Crystal, Theory, Result
isolated Sb atom in bulk Cu at a temperature of 230 °C, PBEsol, solute-vacancy binding energy 0.471 eV; solute's relaxation volume 10.9 Å³
isolated Tl atom in bulk Cu at a temperature of 200 °C, LDA, solute-vacancy binding energy 0.479 eV; exchange barrier 0.316 eV; solute's relaxation volume 11.8 Å³; log10 of the solute's D in cm²/s -20.52